Computed values

compound & case & theory & 2ξ from tanh fit of the wall profile [Å] \\
\hline
(11$\bar{2}$0) 180° domain wall in R3c LiNbO$_{3}$ & the Y wall & r2SCAN+rVV10 & 2.5 \\